{"formula": "SrZrSi2O7(010) surface", "sg": "P21/c", "case": "SrZr-terminated, with O beneath, from the bulk band edges", "xc": "r²SCAN", "conduction band minimum below the vacuum level [eV]": -0.07}